{"formula": "hydroxyl-covered (0001) face of alpha-Al2O3 bearing 15.3 bridged OH groups per square nanometre", "case": "C atom (in C4H10AlO4; bonded to 3 H and C; one of 2 alike) of the adsorbed product of the step O-AlMe(OiPr)* + O3 → O-Al(OiPr)(OOOMe)* (earlier: AlMe2(OiPr) monomer binds at O-H and loses Me as CH4), at a coverage of 0.73/nm²", "xc": "r²SCAN+rVV10", "remark": "the product may have lower forms", "shortest bond length C-H [Å]": 1.09, "longest bond length C-H [Å]": 1.10, "bond length C-C [Å]": 1.52, "height above the adsorbate-free surface's top heavy atom [Å]": 4.1}
{"formula": "clean MgO(100) surface", "case": "C atom (in C2H6Al; bonded to 3 H and Al; one of 2 alike) of the adsorbed product of the step AlMe3 → AlMe2* + Me*, at a coverage of 0.71/nm²", "xc": "r²SCAN+rVV10", "remark": "the product may have lower forms", "shortest bond length C-H [Å]": 1.09, "longest bond length C-H [Å]": 1.10, "bond length C-Al [Å]": 1.96, "height above the adsorbate-free surface's top heavy atom [Å]": 2.6}
{"formula": "hydroxylated monoclinic HfO2 (-111) facet with 2.3 terminal OH and 2.3 μ-OH groups per nm²", "case": "C atom (bonded to 3 H and Si; C-Si 1.87 Å) of intact adsorbed SiMe2Cl2, at a coverage of 0.76/nm²", "xc": "r²SCAN+rVV10", "remark": "partly dissociated, with a bond stretched by over 18%; at best metastable, as a reacted form is lower", "shortest bond length C-H [Å]": 1.09, "longest bond length C-H [Å]": 1.10, "height above the adsorbate-free surface's top heavy atom [Å]": 1.6}
{"formula": "hydroxylated m-ZrO2(-111) slab with 4.5 bridge-bonded OH per nm² of surface", "case": "C atom (bonded to 3 H and N; one of 8 alike) of intact adsorbed Hf(NMe2)4, at a coverage of 0.75/nm²", "xc": "r²SCAN+rVV10", "remark": "a bond of the surface opens", "shortest bond length C-H [Å]": 1.09, "longest bond length C-H [Å]": 1.10, "bond length C-N [Å]": 1.46, "height above the adsorbate-free surface's top heavy atom [Å]": 1.6}
{"formula": "(101) face of alpha-cristobalite SiO2 with 2.4 O-bound trimethylsilyl groups and 2.4 OH groups per square nanometre", "case": "C atom (in a molecule with no bond to the surface; bonded to 2 H, C and Si) of intact adsorbed Si(nPr)(OMe)3, at a coverage of 0.61/nm²", "xc": "r²SCAN+rVV10", "remark": "one of several forms of this termination", "shortest bond length C-H [Å]": 1.09, "longest bond length C-H [Å]": 1.10, "bond length C-C [Å]": 1.53, "bond length C-Si [Å]": 1.85, "height above the adsorbate-free surface's top heavy atom [Å]": 1.6}
{"formula": "clean Mo(110) surface", "case": "C atom (bonded to 3 H and C; one of 2 alike) of intact adsorbed Hf(MeCp)2Me(OMe), at a coverage of 0.65/nm²", "xc": "r²SCAN+rVV10", "remark": "partly dissociated, with a bond stretched by over 18%; at best metastable, as a reacted form is lower", "shortest bond length C-H [Å]": 1.09, "longest bond length C-H [Å]": 1.11, "bond length C-C [Å]": 1.48, "height above the adsorbate-free surface's top heavy atom [Å]": 3.0}
{"formula": "hydroxylated hexagonal La2O3(0001), with 10.0 OH per nm²", "case": "C atom (in C2H3O2; bonded to 3 H and C) of reacted acetic acid (split into C2H3O2 (on La) and H (on O)), coverage 0.83 per nm²", "xc": "r²SCAN+rVV10", "remark": "one of several forms of this termination; the surface is metastable, as it has a lower form; other products may be lower", "shortest bond length C-H [Å]": 1.09, "longest bond length C-H [Å]": 1.10, "bond length C-C [Å]": 1.51, "height above the adsorbate-free surface's top heavy atom [Å]": 2.5}
{"formula": "hydroxylated wz-ZnO(0001) (5.6 μ-OH nm⁻²)", "case": "C atom (bonded to 3 H and N; C-N 1.45 Å; one of 4 alike) of intact adsorbed HfCp(NMe2)3, at a coverage of 0.92/nm²", "xc": "r²SCAN+rVV10", "remark": "the slab has an unscreened polarization field; partly dissociated, with a bond stretched by over 18%; a bond of the surface opens", "shortest bond length C-H [Å]": 1.09, "longest bond length C-H [Å]": 1.10, "height above the adsorbate-free surface's top heavy atom [Å]": 4.5}